Ag2ScInS4 (P2/m) was studied in r2SCAN+rVV10, where its mean atomic volume equals 20 Å³/atom.
Within r2SCAN+U, a neutral missing O atom in FeGa(AsO$_4$)$_2$ (No. 154) (O-rich) is found to have a formation energy of 2.9 eV.
ordered Mg$_{0.5}$Zn$_{0.5}$Te (No. 33) was studied in r2SCAN, where its E$_{form}$ equals -0.8 eV atom⁻¹.
Within r2SCAN+rVV10, Sr$_2$In$_2$S$_3$ (No. 199) is found to have a mean atomic volume of 27 Å³/atom.